Computed values

Compound  Case  Method  Remark  Result
a free-standing (110) film of 6 cation layers cut from tetragonal (P42/nmc) Hf0.5Zr0.5O2  indexed on a 3.6 × 3.6 × 5.2 Å cell, Hf and Zr in alternate planes, with 1 × (O replaced by 2 F) on each face per 26 Å² cell  r2SCAN on r2SCAN+rVV10 geometries  not checked against measurements; the bare film is only metastable; it may have no barrier to the lower form; only metastable  reaction energy ΔE_r of the pristine film with HF, releasing H₂O, per O replaced by 2 F (negative if favourable) -2.725 eV
polar o-phase (Pca21) HfO₂ (011) film with 8 layers of metal ions and vacuum on both sides  polar axis ∥ c, 1×2 cell (74 Å²), F⁻ added on the (+) face and O→F substitution on the (−) face, 1 each per cell  one-shot HSE06 on r2SCAN+rVV10 orbitals and geometries  not checked against measurements; includes the effect of the field from its faces' net charge; the bare film is only metastable  energy change ΔE on adding charges to the faces of the bare film by uptake of HF and loss of H₂O (per pair, negative when favoured) -4.687 eV
a free-standing (011) film of 8 cation layers cut from polar orthorhombic (Pca21) ZrO2  polar axis c, with 2 × (OH⁻ added on the positive face and H⁺ added on the negative face) per 38 Å² cell  LDA on r2SCAN+rVV10 geometries  not checked against measurements; includes the effect of the field from its faces' net charge; the bare film is only metastable; it may have no barrier to the lower form; only metastable  energy of reaction of the pristine film with H₂O, per charge pair formed on its faces (negative if exothermic) -2.078 eV